| crystal | symmetry | method | remark | ΔE_mix vs. Pnc2 SbTaO4 and Pnc2 GaTaO4 [meV/atom] |
|---|---|---|---|---|
| GaSbTa2O8 | P2 | LDA | doubtful: it includes the strain energy of another functional's geometry | 27.89 |